First-principles data

amorphous InGaZnO4 (cooled at 270 K/ps), O atom (bonded to 3 In and 1 Zn; 3.20 Å from the defect) at an O vacancy holding one H (charge -1; as H on metal; the missing O was bonded to 1 In, 1 Ga and 1 Zn; nearest metals Zn at 1.6 Å, In at 2.0 Å, Ga at 2.5 Å, Zn at 3.1 Å and Zn at 3.5 Å) by r2SCAN meta-GGA (remark: not checked against measurements; a learned potential made the glass; it may ionize in a larger cell; metals trap two of the electrons, and in HSE06 such forms are almost never as stable as charge +1; includes a lasting rearrangement of the glass; without the cell's charged background, about 0.2 eV higher per unit of positive charge; with the core hole its sign may differ) -> ΔEB(O 1s, initial state) with respect to the pristine-film O average -0.21 eV, initial-state chemical shift of the O 1s XPS binding energy from the same atom's defect-free value -0.09 eV
amorphous multicomponent oxide with In, Ga and Zn cations in a mole ratio of 4:2:3, O atom (bonded to 2 In and 1 Ga; to 1 In, 1 Ga and 1 Zn without the defect; 3.16 Å from the defect) at an O vacancy (charge 0; the missing O was bonded to 1 In, 1 Ga and 1 Zn; nearest metals In at 1.4 Å, Zn at 1.9 Å, Zn at 2.7 Å, Ga at 3.1 Å and In at 3.4 Å) by r2SCAN meta-GGA (remark: not checked against measurements; a learned potential made the glass; with the core hole its sign may differ) -> ΔEB(O 1s, initial state) with respect to the pristine-film O average 0.07 eV, initial-state chemical shift of the O 1s XPS binding energy from the same atom's defect-free value -0.18 eV
amorphous multicomponent oxide with In, Ga and Zn cations in a mole ratio of 2:1:2, O atom (bonded to 2 In and 2 Zn; to 1 In and 2 Zn without the defect; 2.83 Å from the defect) at an O vacancy holding one H (charge -1; as H on metal; the missing O was bonded to 2 In and 2 Zn; nearest metals In at 2.2 Å, In at 2.2 Å, Zn at 2.5 Å, Zn at 2.9 Å and Zn at 3.0 Å) by r2SCAN meta-GGA (remark: not checked against measurements; a learned potential made the glass; it may ionize in a larger cell; metals trap two of the electrons, and in HSE06 such forms are almost never as stable as charge +1; includes a lasting rearrangement of the glass; without the cell's charged background, about 0.2 eV higher per unit of positive charge; with the core hole its sign may differ) -> ΔEB(O 1s, initial state) with respect to the pristine-film O average 0.36 eV, initial-state chemical shift of the O 1s XPS binding energy from the same atom's defect-free value 0.46 eV
amorphous In-Ga oxide (In:Ga = 2:1), O atom (bonded to 1 In and 2 Ga; 2.52 Å from the defect) at an O vacancy holding one H (charge -1; as H on metal; the missing O was bonded to 3 In and 1 Ga; nearest metals In at 1.7 Å, Ga at 2.2 Å, In at 2.2 Å, Ga at 2.5 Å and Ga at 3.5 Å) by r2SCAN meta-GGA (remark: not checked against measurements; a learned potential made the glass; metals trap two of the electrons, and in HSE06 such forms are almost never as stable as charge +1; without the cell's charged background, about 0.2 eV higher per unit of positive charge; with the core hole its sign may differ) -> ΔEB(O 1s, initial state) with respect to the pristine-film O average 0.67 eV, initial-state chemical shift of the O 1s XPS binding energy from the same atom's defect-free value 0.12 eV
amorphous multicomponent oxide with In, Ga and Zn cations in a mole ratio of 4:1:1, O atom (bonded to 3 In and 1 Zn; to 3 In without the defect; 3.30 Å from the defect) at interstitial H (charge -1; as a hydroxyl; nearest metals Ga at 2.3 Å, In at 2.4 Å, In at 2.6 Å, Zn at 2.7 Å and In at 2.7 Å) by r2SCAN meta-GGA (remark: not checked against measurements; a learned potential made the glass; metals trap two of the electrons, and in HSE06 such forms are almost never as stable as charge +1; without the cell's charged background, about 0.2 eV higher per unit of positive charge; with the core hole its sign may differ) -> ΔEB(O 1s, initial state) with respect to the pristine-film O average -0.26 eV, initial-state chemical shift of the O 1s XPS binding energy from the same atom's defect-free value 0.43 eV
amorphous multicomponent oxide with In, Ga and Zn cations in a mole ratio of 1:4:1, O atom (bonded to 1 Ga and 3 Zn; 3.22 Å from the defect) at an O vacancy holding two H (charge +2; as one H on metal and a hydroxyl; the missing O was bonded to 1 In and 2 Ga; nearest metals Ga at 1.6 Å, Ga at 2.0 Å, In at 2.6 Å, Ga at 3.2 Å and Ga at 3.3 Å) by r2SCAN meta-GGA (remark: not checked against measurements; a learned potential made the glass; without the cell's charged background, about 0.2 eV higher per unit of positive charge; with the core hole its sign may differ) -> ΔEB(O 1s, initial state) with respect to the pristine-film O average 0.15 eV, initial-state chemical shift of the O 1s XPS binding energy from the same atom's defect-free value -0.06 eV
amorphous multicomponent oxide with In, Ga and Zn cations in a mole ratio of 2:1:3, O atom (bonded to 1 In, 1 Ga and 2 Zn; 2.56 Å from the defect) at interstitial H (charge -1; as H on metal; nearest metals Ga at 1.6 Å, Ga at 2.0 Å, Zn at 2.6 Å, Zn at 3.1 Å and In at 3.3 Å) by r2SCAN meta-GGA (remark: not checked against measurements; a learned potential made the glass; usually not the lowest form at this charge; without the cell's charged background, about 0.2 eV higher per unit of positive charge; with the core hole its sign may differ) -> ΔEB(O 1s, initial state) with respect to the pristine-film O average -0.63 eV, initial-state chemical shift of the O 1s XPS binding energy from the same atom's defect-free value -0.10 eV
amorphous ternary oxide containing indium and zinc in a mole ratio of 1 to 1, O atom (bonded to 1 In and 2 Zn; 3.92 Å from the defect) at interstitial H (charge +1; as a hydroxyl; nearest metals In at 2.5 Å, In at 2.7 Å, In at 2.7 Å, Zn at 2.8 Å and Zn at 2.9 Å) by r2SCAN meta-GGA (remark: not checked against measurements; a learned potential made the glass; includes a lasting rearrangement of the glass; without the cell's charged background, about 0.2 eV higher per unit of positive charge; with the core hole its sign may differ) -> ΔEB(O 1s, initial state) with respect to the pristine-film O average -0.39 eV, initial-state chemical shift of the O 1s XPS binding energy from the same atom's defect-free value -0.04 eV